DFT results

| Formula | Space group | Case | Theory | Result |
|---|---|---|---|---|
| Hf3VP4 | P3m1 | - | PET-OMat-S (machine-learned potential) | lowest zone-center optical phonon frequency (negative if imaginary) 85.24 cm-1 |
| Li2Be2PAs | P-6m2 | - | GGA-PBEsol | lowest zone-center optical phonon frequency (negative if imaginary) 97.78 cm-1; relative permittivity ε_r (electronic contribution, averaged over directions) 11.17; static refractive index n(0) averaged over directions 3.342 |
| Sc2InAlN4 | R3m | - | MACE-MPA-0 (machine-learned potential) | lowest zone-center optical phonon frequency (negative if imaginary) 101.2 cm-1 |
| In2Al3PAs4 | I-4m2 | at 2 GPa | r²SCAN | lowest zone-center optical phonon frequency (negative if imaginary) 49.56 cm-1; relative permittivity ε_r (electronic contribution, averaged over directions) 9.090; static refractive index n(0) averaged over directions 3.015 |
| W2TiSi2C5 | R3m | - | r²SCAN | lowest zone-center optical phonon frequency (negative if imaginary) 51.37 cm-1 |
| PtSbTe | Pmn21 | - | MACE-MPA-0 (machine-learned potential) | lowest zone-center optical phonon frequency (negative if imaginary) 52.90 cm-1 |
| Hf4ZrCu | P4/mmm | - | GGA-PBEsol | lowest zone-center optical phonon frequency (negative if imaginary) 47.74 cm-1; phonon-limited basal-plane resistivity at 300 K 47.48 uOhm cm; phonon-limited resistivity along the c axis at 300 K 97.32 uOhm cm; EPC constant λ 0.756; electron mean free path λ (300 K) 2.358 nm |
| ordered C2Si0.5Ge2.5 | Cm | - | PET-OMat-S (machine-learned potential) | lowest zone-center optical phonon frequency (negative if imaginary) 91.43 cm-1 |
| TaPt | P4/nmm | - | GGA-PBEsol | lowest zone-center optical phonon frequency (negative if imaginary) 114.2 cm-1; phonon-limited basal-plane resistivity at 300 K 12.51 uOhm cm; phonon-limited resistivity along the c axis at 300 K 26.41 uOhm cm; EPC constant λ 0.380; electron mean free path λ (300 K) 8.771 nm |
| Mg3BN3 | P4/mmm | - | vdW-DF-cx | lowest zone-center optical phonon frequency (negative if imaginary) 145.6 cm-1 |
| TaVIr2O8 | Immm | -1% biaxial strain in the (001) plane | PET-OMat-S (machine-learned potential) | lowest zone-center optical phonon frequency (negative if imaginary) 111.6 cm-1 |
| Cs2TeO4 | I4/mmm | - | r²SCAN | lowest zone-center optical phonon frequency (negative if imaginary) 78.10 cm-1; relative permittivity ε_r (electronic contribution, averaged over directions) 3.701; static refractive index n(0) averaged over directions 1.924; birefringence (n_e − n_o) -0.170 |
| GaSe | C2/m | - | HSE06+D3(BJ) | lowest zone-center optical phonon frequency (negative if imaginary) 54.13 cm-1 |
| Na2CuAsS4 | I-42m | - | GGA-PBEsol | lowest zone-center optical phonon frequency (negative if imaginary) 72.81 cm-1 |
| PbSnSeS | Pmm2 | - | SevenNet-l3i5 (machine-learned potential) | lowest zone-center optical phonon frequency (negative if imaginary) -107.9 cm-1 |
| ε-TiO | - | +1.5% biaxial strain in the (0001) plane | PET-OMat-S (machine-learned potential) | lowest zone-center optical phonon frequency (negative if imaginary) 272.3 cm-1 |
| MoPdNi2Ge2 | P4mm | -0.5% uniaxial strain along [001] | r²SCAN | lowest zone-center optical phonon frequency (negative if imaginary) 97.68 cm-1 |
| Ga3AsP2 | Cmc21 | - | GGA-PBEsol | lowest zone-center optical phonon frequency (negative if imaginary) 59.64 cm-1; average κ_L at 300 K 35.60 W/(m K); directionally averaged lattice thermal conductivity at 300 K without isotope scattering 36.58 W/(m K) |
| alpha-quartz SiO2 | P3121 | - | GGA-PBEsol | lowest zone-center optical phonon frequency (negative if imaginary) 121.8 cm-1 |
| BaPbTe2 | R-3m | - | PET-OMat-S (machine-learned potential) | lowest zone-center optical phonon frequency (negative if imaginary) 41.52 cm-1 |
| Ti6Al2P | P-62m | - | GGA-PBEsol | lowest zone-center optical phonon frequency (negative if imaginary) 140.4 cm-1; phonon-limited basal-plane resistivity at 300 K 133.6 uOhm cm; phonon-limited resistivity along the c axis at 300 K 18.03 uOhm cm; EPC constant λ 0.267; electron mean free path λ (300 K) 4.221 nm |
| Hf2MnAu | P4/mmm | on the lattice of Hf2MoAu | GGA-PBEsol | lowest zone-center optical phonon frequency (negative if imaginary) 75.04 cm-1 |
| VWSe2Te2 | P3m1 | on the lattice of TaWSe2Te2 | rVV10 | lowest zone-center optical phonon frequency (negative if imaginary) 17.73 cm-1 |
| HfVSi2O7 | C2 | - | PET-OMat-S (machine-learned potential) | lowest zone-center optical phonon frequency (negative if imaginary) 135.9 cm-1 |
| 3R-ZnIn2S4 | - | +1.5% biaxial strain in the (0001) plane, other dimensions held | PET-OMAD-S+D3(BJ) (machine-learned potential) | lowest zone-center optical phonon frequency (negative if imaginary) 33.51 cm-1 |
| InBiO3 | R-3 | - | r²SCAN | lowest zone-center optical phonon frequency (negative if imaginary) 99.47 cm-1; average κ_L at 300 K 3.056 W/(m K); basal-plane (⊥ c) lattice thermal conductivity at T = 300 K 3.314 W/(m K); lattice thermal conductivity κ_L along c at 300 K 2.542 W/(m K); directionally averaged lattice thermal conductivity at 300 K without isotope scattering 3.057 W/(m K) |
| AlVPd2 | P4/mmm | - | GGA-PBEsol | lowest zone-center optical phonon frequency (negative if imaginary) 109.6 cm-1 |
| TiRuNiAl | F-43m | - | DFT-LDA | lowest zone-center optical phonon frequency (negative if imaginary) 200.1 cm-1 |
| rock salt CdSe | - | +1% biaxial strain in the (001) plane | PET-OMat-S (machine-learned potential) | lowest zone-center optical phonon frequency (negative if imaginary) 61.40 cm-1 |
| HfScB4 | P6/mmm | - | HSE | lowest zone-center optical phonon frequency (negative if imaginary) 225.5 cm-1 |
| Cs4Rb2PAs | P-6m2 | - | PET-OMAD-S (machine-learned potential) | lowest zone-center optical phonon frequency (negative if imaginary) 34.58 cm-1 |
| ordered Y2Se2.5S0.5 | P-1 | - | GGA-PBEsol | lowest zone-center optical phonon frequency (negative if imaginary) 62.44 cm-1; relative permittivity ε_r (electronic contribution, averaged over directions) 7.790; static refractive index n(0) averaged over directions 2.791 |